r²SCAN+D3(BJ)-ATM run on δ-Pd2Al3 (P-3m1), Ge substituting for Pd, 8.33% Ge finished: average DOS within approximately ±0.4 eV of the Fermi level = 0.190 states/eV per atom
HSEsol run on SnPd2Y (P6_3/mmc), Sn_Y^× center, 32 atoms per supercell finished: average DOS within approximately ±0.4 eV of the Fermi level = 0.332 states/eV per atom
r²SCAN+rVV10 run on PtFe4Mo (F-43m), V_Mo^× center, 24 atoms per supercell (remark: doubtful) finished: average DOS within approximately ±0.4 eV of the Fermi level = 0.659 states/eV per atom, electron spin polarization in an energy window around EF = -24.96 %, total magnetization of the cell = 37.36 μ_B, largest local magnetic moment (spin contribution) = 2.686 μ_B
TASK run on GaIn2Al3N2As4 (Cm) finished: average DOS within approximately ±0.4 eV of the Fermi level = 0.102 states/eV per atom